First-principles data

When In2Ga2PAs3 in P3m1 (at 6 GPa) is calculated with PBEsol+D3(BJ), the lowest ω_opt(Γ) (< 0 if imaginary) is 23.90 cm^-1.
When Sn7C in P-43m is calculated with r2SCAN, the lowest ω_opt(Γ) (< 0 if imaginary) is 44.48 cm^-1.